Calculated properties

r2SCAN+rVV10 with HSE06 band edges predicts that the point defect La_Ca in Ca6Bi2AsP (space group P21/c, no. 14) (Wyckoff site 4e at 0.25, 0.69, 0.05, growth conditions giving the lowest defect formation energy) (remark: further charges may be stable) has a formation energy with Fermi level at valence band top (charge +1) of -0.15 eV, a formation energy with Fermi level at valence band top (charge -1) of 2.90 eV and a formation energy with Fermi level at valence band top (charge -2) of 4.72 eV.
r2SCAN with HSE06 band edges predicts that the point defect V_B in Sr2BN2F (space group Pnma, no. 62) (under the most favorable growth conditions for the defect) has a formation energy with Fermi level at valence band top (charge -3) of 11.82 eV.